LiNi7 [Fm-3m], transition: Curie
functional: PBE force theorem, Monte Carlo
TC (magnetic force theorem): 313 K

ordered TlBr0.5Cl0.5 [I41md, No. 109]
functional: r2SCAN+rVV10
density ρ: 6.94 g/cm3
decomposition energy (negative if stable): 26 meV/atom
cohesive energy: 2.93 eV/atom